First-principles data

RaSrSTe (space group R3m, rhombohedral), uniaxial [0001] strain of +3%, laterally clamped
functional: r²SCAN
strain energy per atom: 6.249 meV/atom
uniaxial stress (tension positive): 1.799 GPa

Ca2MgPAs (space group Cmc21, orthorhombic), under biaxial strain of +2.4% in the (010) plane
functional: r²SCAN
strain energy per atom: 8.723 meV/atom
average in-plane normal stress (+ tensile, − compressive): 2.304 GPa